{"compound": "MgAg2GeS4", "space_group": "Pc", "system": "(010) slab", "method": "DFT (r2SCAN)", "ionization potential (IP) [eV]": 6.02}
{"compound": "Fe2F9", "space_group": "R32", "system": "(10-10) slab", "method": "r2SCAN+U", "ionization potential (IP) [eV]": 10.31}
{"compound": "V3TlO8", "space_group": "P2_1/m", "system": "(001) slab", "method": "DFT (r2SCAN)", "ionization potential (IP) [eV]": 6.80}
{"compound": "MgZnO2", "space_group": "Pmc21", "system": "(010) surface", "method": "DFT (r2SCAN)", "ionization potential (IP) [eV]": 6.51}
{"compound": "SnGa2ZnAs4", "space_group": "I-42m", "system": "(102) slab", "method": "DFT (r2SCAN)", "ionization potential (IP) [eV]": 5.09}
{"compound": "KGeNbO5", "space_group": "Pnma", "system": "(001) slab", "method": "r2SCAN+rVV10", "ionization potential (IP) [eV]": 6.01}
{"compound": "alpha-tantalum oxide phosphate", "system": "(001) slab", "method": "DFT (r2SCAN)", "ionization potential (IP) [eV]": 9.23}
{"compound": "KAgSe", "space_group": "Cmcm", "system": "(100) surface", "method": "r2SCAN+rVV10", "ionization potential (IP) [eV]": 4.82}
{"compound": "AlS3O9Cl3", "space_group": "P-3", "system": "(10-10) surface", "method": "r2SCAN+rVV10", "ionization potential (IP) [eV]": 8.74}
{"compound": "2H-vanadium(IV) telluride", "system": "(0001) slab", "method": "r2SCAN+D4", "ionization potential (IP) [eV]": 5.31}
{"compound": "W7O18(PO4)2", "space_group": "P321", "system": "(0001) surface", "method": "r2SCAN+U", "ionization potential (IP) [eV]": 9.57}
{"compound": "LaOS", "space_group": "Cmce", "system": "(100) slab", "method": "DFT (r2SCAN)", "ionization potential (IP) [eV]": 5.55}
{"compound": "stibioclaudetite (SbAsO3)", "space_group": "P21/c", "system": "(010) surface", "method": "r2SCAN+D4", "ionization potential (IP) [eV]": 6.08}
{"compound": "NbCsO2F2", "space_group": "Amm2", "system": "(100) slab", "method": "DFT (r2SCAN)", "ionization potential (IP) [eV]": 4.02}
{"compound": "silicon(IV) oxide", "space_group": "C2/m", "system": "(100) slab", "method": "DFT (r2SCAN)", "ionization potential (IP) [eV]": 9.10, "experiment": "SiO2 (amorphous): ionisation energy = 9.4 eV"}
{"compound": "Tl2ZnSiTe4", "space_group": "I-42m", "system": "(110) surface", "method": "DFT (r2SCAN)", "ionization potential (IP) [eV]": 4.65}
{"compound": "Cr11Rb8Cs2Te16", "space_group": "Cm", "system": "(010) slab", "method": "DFT (r2SCAN)", "ionization potential (IP) [eV]": 2.98}
{"compound": "barium metaantimonate", "space_group": "P-31m", "system": "(0001) slab", "method": "DFT (r2SCAN)", "ionization potential (IP) [eV]": 4.64}
{"compound": "Tl2Ca2O5", "space_group": "C2/m", "system": "(110) surface", "method": "DFT (r2SCAN)", "ionization potential (IP) [eV]": 4.31}
{"compound": "nickel thiogallate", "space_group": "P-3m1", "system": "(0001) slab", "method": "r2SCAN+rVV10", "ionization potential (IP) [eV]": 4.84}
{"compound": "CuAl2AsSe2", "space_group": "I-4m2", "system": "(001) surface", "method": "DFT (r2SCAN)", "ionization potential (IP) [eV]": 4.94}
{"compound": "CaGd2ThAs4", "space_group": "R-3m", "system": "(01-18) surface", "method": "r2SCAN+rVV10", "ionization potential (IP) [eV]": 4.08}
{"compound": "Rb2SnTe4", "space_group": "C2/m", "system": "(11-1) surface", "method": "r2SCAN+rVV10", "ionization potential (IP) [eV]": 4.77}
{"compound": "lithium platinate", "space_group": "Fddd", "system": "(010) slab", "method": "DFT (r2SCAN)", "ionization potential (IP) [eV]": 5.13}
{"compound": "MoBa2O5", "space_group": "P2_12_12_1", "system": "(010) slab", "method": "DFT (r2SCAN)", "ionization potential (IP) [eV]": 3.95}
{"compound": "wurtzite beryllium telluride", "system": "(11-20) slab", "method": "DFT (r2SCAN)", "ionization potential (IP) [eV]": 5.51}
{"compound": "IrRhS3", "space_group": "R-3", "system": "(01-12) slab", "method": "r2SCAN+rVV10", "ionization potential (IP) [eV]": 5.51}
{"compound": "Ga4Al2P4S3", "space_group": "Cmc21", "system": "(010) surface", "method": "DFT (r2SCAN)", "ionization potential (IP) [eV]": 6.22}
{"compound": "Ga7LiN7H", "space_group": "P3m1", "system": "(11-20) slab", "method": "DFT (r2SCAN)", "ionization potential (IP) [eV]": 4.72}
{"compound": "Rb2SnCl2F2", "space_group": "Pnma", "system": "(001) surface", "method": "r2SCAN+rVV10", "ionization potential (IP) [eV]": 5.34}
{"compound": "Zr3SeS5", "space_group": "Pnma", "system": "(001) slab", "method": "r2SCAN+rVV10", "ionization potential (IP) [eV]": 6.50}
{"compound": "Nb3CuO8", "space_group": "P2_1/c", "system": "(001) slab", "method": "DFT (r2SCAN)", "ionization potential (IP) [eV]": 6.64}